PBE0-D3(BJ)//ωB97X-D3(BJ) gives the dipolar dissociation (DD) channel e⁻ + WF4(NH2) → F⁻ + [WF3(NH2)]⁺ + e⁻ (gas phase) (remark: not checked against measurements) a reaction threshold energy from thermochemistry at 0 K of 9.69 eV.
PBE0-D3(BJ)//ωB97X-D3(BJ) predicts that the dipolar dissociation (DD) channel e⁻ + ReO2 → O⁻ + [ReO]⁺ + e⁻ (gas phase) (remark: not checked against measurements; a ground state's spin is unsure) has a reaction threshold energy from thermochemistry at 0 K of 13.74 eV.
r2SCAN-D4//ωB97X-D3(BJ) gives the gas-phase reaction e + C2H3Cl → CH2⁺ + CHCl + 2e (parent molecule: chloroethylene) (remark: a ground state's spin is unsure) a reaction threshold energy from thermochemistry at 0 K of 17.31 eV.
B2GP-PLYP-D3(BJ)//ωB97X-D3(BJ) predicts that the gas-phase dissociative ionization e⁻ + LiBr → Li⁺ + Br + 2 e⁻ (remark: not checked against measurements) has a reaction threshold energy from thermochemistry at 0 K of 9.59 eV.
B2GP-PLYP-D3(BJ)//ωB97X-D3(BJ) predicts that the gas-phase DEA reaction e⁻ + CaS → Ca + S⁻ (remark: not checked against measurements) has a reaction threshold energy from thermochemistry at 0 K of 1.19 eV.
r2SCAN-D4//ωB97X-D3(BJ) gives the gas-phase dissociative ionization e⁻ + SbH2(NEtMe) → SbH2 + NEtMe⁺ (rearranged) + 2 e⁻ (remark: not checked against measurements) a reaction threshold energy from thermochemistry at 0 K of 7.13 eV.
PBE0-D3(BJ)//ωB97X-D3(BJ) predicts that the gas-phase dissociative electron attachment e⁻ + As(SH)3 → As(SH)2 + SH⁻ (remark: not checked against measurements) has a reaction threshold energy from thermochemistry at 0 K of 0.26 eV.
r2SCAN-D4//ωB97X-D3(BJ) predicts that gas-phase dissociative attachment (e + WF5(SH) → SH⁻ + WF5) (remark: not checked against measurements) has a reaction threshold energy from thermochemistry at 0 K of 0.46 eV.
PBE0-D3(BJ)//ωB97X-D3(BJ) gives the gas-phase dissociative ionization e⁻ + BH3(CO) → BH2(CO)⁺ + H + 2 e⁻ (remark: not checked against measurements) a reaction threshold energy from thermochemistry at 0 K of 12.03 eV.
CCSD(T)//ωB97X-D3(BJ) gives the gas-phase ion-pair formation e⁻ + SiH(OMe)2 → Si(OMe)2⁺ + H⁻ + e⁻ (remark: not checked against measurements) a reaction threshold energy from thermochemistry at 0 K of 9.56 eV.
B2GP-PLYP-D3(BJ)//ωB97X-D3(BJ) gives the gas-phase dissociative ionization e⁻ + BH2(SMe) → BH(SMe)⁺ + H + 2 e⁻ (remark: not checked against measurements) a reaction threshold energy from thermochemistry at 0 K of 11.42 eV.
CCSD(T)//ωB97X-D3(BJ) predicts that the gas-phase ion-pair formation e⁻ + c-C3F6 → C3F5⁺ (SMILES F[C]1C(F)(F)C1(F)F) (rearranged) + F⁻ + e⁻ (parent molecule: hexafluorocyclopropane) (remark: not checked against measurements) has a reaction threshold energy from thermochemistry at 0 K of 8.30 eV.
B2GP-PLYP-D3(BJ)//ωB97X-D3(BJ) gives the gas-phase ion-pair formation e⁻ + GaMe2(OPh) → GaMe2⁺ + OPh⁻ + e⁻ (remark: not checked against measurements) a reaction threshold energy from thermochemistry at 0 K of 7.20 eV.
PBE0-D3(BJ)//ωB97X-D3(BJ) gives the gas-phase dissociative ionization e⁻ + Si(O)HMe → Si(O)Me + H⁺ + 2 e⁻ (remark: not checked against measurements) a reaction threshold energy from thermochemistry at 0 K of 17.04 eV.
r2SCAN-D4//ωB97X-D3(BJ) predicts that the gas-phase dissociative electron attachment e⁻ + Zr(SH)3 → Zr(SH)2⁻ + SH (remark: not checked against measurements) has a reaction threshold energy from thermochemistry at 0 K of 2.72 eV.
PBE0-D3(BJ)//ωB97X-D3(BJ) gives the gas-phase dissociative ionization e⁻ + Rh(Me-amd)(C2H4)2 → Rh(C2H4)2⁺ + Me-amd + 2 e⁻ (Me-amd: N,N'-dimethylacetamidinato) (remark: not checked against measurements; a ground state's spin is unsure) a reaction threshold energy from thermochemistry at 0 K of 10.01 eV.
r2SCAN-D4//ωB97X-D3(BJ) gives the gas-phase dissociative ionization e⁻ + SnCl2(OiPr) → SnCl2⁺ + OiPr + 2 e⁻ (remark: not checked against measurements) a reaction threshold energy from thermochemistry at 0 K of 11.26 eV.
PBE0-D3(BJ)//ωB97X-D3(BJ) gives the gas-phase dissociative ionization e⁻ + WO2(OMe) → WO2⁺ + OCH3 + 2 e⁻ (remark: not checked against measurements) a reaction threshold energy from thermochemistry at 0 K of 13.52 eV.
r2SCAN-D4//ωB97X-D3(BJ) predicts that the gas-phase dissociative ionization e⁻ + RuCpCl(CO)2 → RuCp(CO)2 + Cl⁺ + 2 e⁻ (remark: not checked against measurements) has a reaction threshold energy from thermochemistry at 0 K of 16.34 eV.
PBE0-D3(BJ)//ωB97X-D3(BJ) predicts that the gas-phase ion-pair formation e⁻ + Ge(CH2Ph)Cl3 → GeCl3⁻ + CH2Ph⁺ + e⁻ (remark: not checked against measurements) has a reaction threshold energy from thermochemistry at 0 K of 6.27 eV.
B2GP-PLYP-D3(BJ)//ωB97X-D3(BJ) gives the gas-phase ion-pair formation e⁻ + Mn(iPr-amd) → Mn⁺ + iPr-amd⁻ + e⁻ (iPr-amd: N,N'-diisopropylacetamidinato) (remark: not checked against measurements) a reaction threshold energy from thermochemistry at 0 K of 8.21 eV.
B2GP-PLYP-D3(BJ)//ωB97X-D3(BJ) gives the gas-phase ion-pair formation e⁻ + SiF3(StBu) → SiF3⁻ + StBu⁺ (rearranged) + e⁻ (remark: not checked against measurements) a reaction threshold energy from thermochemistry at 0 K of 8.05 eV.
r2SCAN-D4//ωB97X-D3(BJ) predicts that CoI⁺ formation from gas-phase CoI2 (e⁻ + CoI2 → CoI⁺ + I + 2e⁻) (remark: not checked against measurements; includes a large, rough spin-orbit shift; an electronic state is unsure) has a reaction threshold energy from thermochemistry at 0 K of 11.20 eV.
ωB97M-V//ωB97X-D3(BJ) predicts that dissociative electron attachment to gas-phase CHFClI yielding CFClI⁻ + H (remark: not checked against measurements) has a reaction threshold energy from thermochemistry at 0 K of 1.75 eV.
ωB97M-V//ωB97X-D3(BJ) predicts that the gas-phase dissociative electron attachment e⁻ + BuPO3H2 → CH3CH2CH2CH2PO2OH + H⁻ (parent molecule: butylphosphonic acid) (remark: not checked against measurements) has a reaction threshold energy from thermochemistry at 0 K of 4.09 eV.
B2GP-PLYP-D3(BJ)//ωB97X-D3(BJ) gives the gas-phase dissociative electron attachment e⁻ + ZrF(NH2) → ZrF + NH2⁻ (remark: not checked against measurements; a ground state's spin is unsure; spin-contaminated) a reaction threshold energy from thermochemistry at 0 K of 3.65 eV.
r2SCAN-D4//ωB97X-D3(BJ) predicts that SF3⁺ formation from gas-phase SF4 (e⁻ + SF4 → SF3⁺ + F + 2e⁻) (remark: not checked against measurements) has a reaction threshold energy from thermochemistry at 0 K of 12.47 eV.
ωB97M-V//ωB97X-D3(BJ) gives the gas-phase dissociative ionization e⁻ + TaF5(AsH3) → TaF5 + AsH3⁺ + 2 e⁻ (remark: not checked against measurements) a reaction threshold energy from thermochemistry at 0 K of 10.16 eV.
B2GP-PLYP-D3(BJ)//ωB97X-D3(BJ) predicts that the gas-phase ion-pair formation e⁻ + Ni(MeCp) → Ni⁺ + MeCp⁻ + e⁻ (remark: not checked against measurements) has a reaction threshold energy from thermochemistry at 0 K of 8.75 eV.
B2GP-PLYP-D3(BJ)//ωB97X-D3(BJ) gives the gas-phase dissociative ionization e⁻ + PO(OMe)2 → PO(OMe) + OCH3⁺ (rearranged) + 2 e⁻ (remark: not checked against measurements) a reaction threshold energy from thermochemistry at 0 K of 9.04 eV.
ωB97M-V//ωB97X-D3(BJ) gives the gas-phase ion-pair formation e⁻ + InMe2Et → InMe2⁺ + C2H5⁻ + e⁻ (remark: not checked against measurements) a reaction threshold energy from thermochemistry at 0 K of 8.55 eV.
B2GP-PLYP-D3(BJ)//ωB97X-D3(BJ) gives dissociative electron capture by gaseous NiHI to give NiI + H⁻ (remark: not checked against measurements) a reaction threshold energy from thermochemistry at 0 K of 1.10 eV.